Simulation summary

the reaction CH2CHC* → CHCHC* + H* on Ru(10-15) was studied in rev-vdW-DF2, where its C-H distance in the transition state (breaking bond) equals 1.62 Å, its magnitude of the transition state's imaginary frequency (rigid slab) equals 852 cm-1, its net Bader charge on the adsorbate in the transition state equals -0.80 e and its zero-point correction to the forward barrier equals -0.12 eV.